We ran r2SCAN+rVV10 on rhombohedral ordered Zr0.25Hf0.75Se2 (R-3m) and found that its V/N is 26.0 Å³ per atom.

When monoclinic Bi3SbV4O16 (P2) (-1.6% (100) biaxial strain) is calculated with r²SCAN (remark: doubtful), the hole effective mass mh* harmonically averaged over directions is 1.538 m_e.

We ran HSE06 on monoclinic In4SrBaO8 (Pm) and found that its calculated Eg (direct) is 3.698 eV.

We ran r²SCAN on rhombohedral Al3Ga3InSb7 (R3m) and found that its bulk elastic modulus is 53 GPa.